Computed values

With PET-OMat-S (machine-learned potential), we obtain for the (112̄0) face of TiIr₂RhAl₄ in No. 166 (10.7 Å film) (remark: not the ground state) a surface energy of 1.42 J/m².
Calculations on the (100) face of LaCu₃P₂ in No. 12 (6.6 Å film) with HSE06 hybrid DFT (remark: doubtful: it includes the strain energy of another functional's geometry) yield a surface energy of 1.39 J/m².
With r2SCAN+rVV10, we obtain for a sheet of V2Pt3Se5Te5 in Cm (2 layers) (remark: doubtful) a work function of 4.86 eV.
Calculations on Be6Mn8Si6O24SeS in P23 with optB88-vdW+U (remark: not the ground state) yield a largest spin moment on one atom of 4.645 μB.
Calculations on the (110) surface of Sc2RuIn in P4/mmm (6.9 Å film) with PET-OMat-S (machine-learned potential) yield a surface energy of 1.41 J/m².
Calculations on InSeS in No. 14 with optB88-vdW yield a calculated widest gap near the Fermi level of 1.257 eV and a calculated gap between filled and empty levels of 1.257 eV.
Calculations on a neutral Sb-on-In antisite (site 3 of 8) in In8P6AsSb in Pm (32-atom cell, from the pure elements) with MACE-MPA-0+D3(BJ) (machine-learned potential) yield a formation energy of 1.12 eV.
Calculations on the (110) face of chalcopyrite Ga₀.₅Al₀.₅As (6.0 Å film) with mBEEF yield a calculated smallest direct gap of 0.833 eV.
With rVV10, we obtain for substitutional bromine on the sulfur site (Br_S) (site 1 of 2) in 4Hb-TaS₂ (1 in 24) a substitution energy of 0.21 eV.
With r2SCAN meta-GGA, we obtain for the (100) face of Sc₂MnGe₂ in No. 127 (13.0 Å film) (remark: not the ground state) a net magnetic moment of 0.80 μB per atom.
With r2SCAN meta-GGA, we obtain for Na₃FeSiCO₇ in No. 11 (remark: not the ground state) a net magnetic moment of 0.38 μB per atom.
With mBEEF, we obtain for a neutral rhodium antisite on the tungsten site (Rh_W) in WRh₇ in No. 225 (32-atom cell, Rh-rich) (remark: doubtful: it includes the strain energy of another functional's geometry) a formation energy of 0.15 eV.
With vdW-DF, we obtain for PtPd₃In₄ in No. 146 a density of states within about 0.4 eV of the Fermi level of 0.293 states/eV per atom.
Calculations on Hf₂ZrNi₃Ga₃ in No. 38 with MS-B86bl yield a calculated band gap of 0.00 eV.
With r2SCAN meta-GGA, we obtain for the (100) face of CuCd₂InS₄ in No. 121 (11.3 Å film) a mean distance to the nearest neighbour of 2.389 Å, a distance between the film's outermost nuclei of 11.37 Å and a shortest distance between two atoms of 2.136 Å.
Calculations on the (110) face of TaMn₄Al₃ in No. 123 (10.6 Å film) with r2SCAN meta-GGA yield a density of states within about 0.2 eV of the Fermi level of 0.622 states/eV per atom, a spin polarisation near the Fermi level of -27.47 % and a largest spin moment on one atom of 3.735 μB.
With HSE06 hybrid DFT, we obtain for Lu2Te3 in R-3 a calculated band gap of 1.65 eV.
Calculations on a neutral Ni-on-Sb antisite in Ba3NiSb2O9 in P-3m1 (30-atom cell) with TASK (remark: doubtful: the moment doesn't fit the electron count, so bands are partly filled on this k-mesh) yield a net spin moment of the cell of 6.209 μB and a largest spin moment on one atom of 1.840 μB.
Calculations on a 2D slab of ordered Sn₀.₅Ge₀.₅Te in No. 160 (1 layer) with TASK yield a calculated smallest direct gap of 1.626 eV.
With HSE06 hybrid DFT, we obtain for the (100) face of Mg₂Au₃Ag₄ in No. 12 (8.7 Å film) (remark: doubtful: it includes the strain energy of another functional's geometry) a surface energy of 1.03 J/m².
With PET-MAD-S 1.6+D3(BJ) (machine-learned potential), we obtain for AgSnInSe₃ in No. 63 a volume of 24.6 Å³ per atom.
Calculations on the (010) face of LiLa₂O₃H in No. 71 (3.7 Å film) with r2SCAN meta-GGA yield a calculated smallest direct gap of 3.869 eV.
Calculations on the (110) face of Bi₂Si₂O₇ in No. 12 (5.6 Å film) with SevenNet-0+D3(BJ) (machine-learned potential) yield a surface energy of 0.85 J/m².
Calculations on a 2D slab of Mg₂Al₂Se₃Te₂ in No. 164 (1 layer) with rVV10 yield a cleavage energy of 0.31 J/m².
Calculations on the (112̄0) face of Bi₂Sb₂Te₃ in No. 166 (8.7 Å film) with HSE06 hybrid DFT (remark: doubtful: it includes the strain energy of another functional's geometry) yield a surface energy of 0.31 J/m².
With optB88-vdW, we obtain for a neutral indium antisite on the tellurium site (In_Te) (site 3 of 5) in a sheet of InSb₅Se₄Te₅ (30-atom cell, from the pure elements) (remark: doubtful: it includes the strain energy of another functional's geometry) a formation energy of 1.24 eV.
With DFT-LDA, we obtain for a 2D slab of AuI in No. 12 (2 layers) (remark: doubtful) a hole mass (harmonic mean over directions) of 0.469 m_e.
With r2SCAN+rVV10, we obtain for the (110) face of CoB in No. 141 (6.2 Å film) a work function of 5.36 eV.
Calculations on Fe substituting for In in wurtzite InN in P63mc (1 in 18) with r2SCAN meta-GGA yield a substitution energy of 0.60 eV.
With DFT-LDA, we obtain for La₂YIn₃Te₆ in No. 12 a calculated widest gap near the Fermi level of 0.341 eV and a calculated gap between filled and empty levels of 0.341 eV.
Calculations on FeGe₅N₆O₃ in No. 1 (far pair) with PBE0 (remark: doubtful: it includes the strain energy of another functional's geometry) yield an interaction energy of the pair (negative for attraction) of -0.035 eV.
Calculations on the (110) surface of Fr2Se3 in Cmc21 (19.5 Å film) with HSE06 hybrid DFT yield a calculated smallest direct gap of 1.920 eV.